At the r2SCAN+rVV10 shifted to the HSE06 gap level, orthorhombic PaYKS4 (Imma) shows a refractive index n (λ → ∞) of 2.12, an ion-clamped dielectric constant of 4.47, a refractive index at 589 nm of 2.22, a Δn(λ → ∞) of 0.067, an optical anisotropy Δn (589 nm) of 0.200 and an E_onset (direct absorption, α = 1/μm) of 1.90 eV.
According to r2SCAN shifted to the HSE06 gap with spin–orbit coupling, monoclinic PtBiF7 (P21/c) has a refractive index n (λ → ∞) of 1.80, an ion-clamped dielectric constant of 3.22, a refractive index at 589 nm of 1.84, a Δn(λ → ∞) of 0.033, an optical anisotropy Δn (589 nm) of 0.040 and an Abbe coefficient of 24.
According to r2SCAN+rVV10 shifted to the HSE06 gap, C6H14N4O6Zn (P-1) has a refractive index n (λ → ∞) of 1.59, an ion-clamped dielectric constant of 2.53, a refractive index at 589 nm of 1.61, a Δn(λ → ∞) of 0.143, an optical anisotropy Δn (589 nm) of 0.149 and an Abbe coefficient of 55.
According to r2SCAN+rVV10 shifted to the HSE06 gap, trigonal PbLi2Rb3Cl9 (P-3m1) has a refractive index n (λ → ∞) of 1.82, an ion-clamped dielectric constant of 3.30, a refractive index at 589 nm of 2.02, a Δn(λ → ∞) of 0.050, an optical anisotropy Δn (589 nm) of 0.295 and an E_onset (direct absorption, α = 1/μm) of 2.14 eV.